DFT results

crystal & system & functional & remark & calculated VBM–CBM gap (counting any defect levels) [eV] \\
\hline
zb-GaN with 4.17% of the cation sites and 4.17% of the N sites left vacant for charge compensation & Ga46N46 periodic cell, no epitaxial constraint, relaxed lattice & HSE06 on r2SCAN+rVV10 geometries & this method missed its lab check & 1.3 \\
Lu,Ta:Hf0.5Zr0.5O2, orthorhombic Pbcn, 12.5% Lu + 12.5% Ta on cation sites & cell and ions relaxed to zero stress, single Hf12Zr12Lu4Ta4O64 SQS cell & HSE06 on r2SCAN+rVV10 geometries & not checked against measurements & 5.8 \\